DFT results

crystal, space group, functional, remark, result
BaCo₂AsPO₈, No. 146, MACE-MPA-0 (machine-learned potential), -, "G_VRH 37.34 GPa; aggregate Young's modulus Y (VRH) 94.54 GPa; maximum zone-centre phonon frequency ω_max of the modelled cell 1059 cm-1; BaCo₂As₂O₈–BaCo₂P₂O₈ mixing energy (R3̄ endmembers as reference) 1.270 meV per atom; ν_H 0.266; speed of sound (longitudinal, polycrystalline) 5.010 km s⁻¹"
SrCa2PbO, P4/mmm, PBEsol, doubtful, "G_VRH 43.62 GPa; aggregate Young's modulus Y (VRH) 102.7 GPa; ν_H 0.177; speed of sound (longitudinal, polycrystalline) 4.519 km s⁻¹; shear sound speed (polycrystalline) 2.830 km s⁻¹; Θ_D (elastic) 322.4 K"
NbWCr₂N₂, No. 129, MACE-MPA-0 (machine-learned potential), -, G_VRH 99.90 GPa; aggregate Young's modulus Y (VRH) 267.1 GPa; elastic stiffness coefficient c11 446.6 GPa; elastic stiffness coefficient c12 252.6 GPa; elastic stiffness coefficient c13 169.2 GPa; elastic stiffness coefficient c33 401.1 GPa
TiSiO₄, No. 65, SevenNet-l3i5 (machine-learned potential), -, "G_VRH 134.2 GPa; aggregate Young's modulus Y (VRH) 335.2 GPa; ν_H 0.249; speed of sound (longitudinal, polycrystalline) 9.834 km s⁻¹; shear sound speed (polycrystalline) 5.687 km s⁻¹; Θ_D (elastic) 892.6 K"
SiC₃, No. 44, r2SCAN, -, "G_VRH 278.1 GPa; aggregate Young's modulus Y (VRH) 631.4 GPa; alloy formation energy referenced to the P63/mmc phases of silicon and carbon 308.6 meV per atom; ν_H 0.135; theoretical Vickers hardness (H_v, empirical model) 41.99 GPa; speed of sound (longitudinal, polycrystalline) 14.16 km s⁻¹"
CoAuAs₂S₂, No. 4, MACE-MPA-0 (machine-learned potential), -, G_VRH 64.76 GPa; aggregate Young's modulus Y (VRH) 162.6 GPa
InGaAlAs3, Pmm2, PET-OMAD-S (machine-learned potential), -, G_VRH 30.79 GPa; aggregate Young's modulus Y (VRH) 78.95 GPa
Mg₄Ge₂SnSiN₈, No. 1, PET-OMAD-S (machine-learned potential), -, G_VRH 80.24 GPa; aggregate Young's modulus Y (VRH) 203.8 GPa; maximum zone-centre phonon frequency ω_max of the modelled cell 810.5 cm-1; Mg₂GeSiN₄–Mg₂GeSnN₄ mixing energy (Pc endmembers as reference) -0.090 meV per atom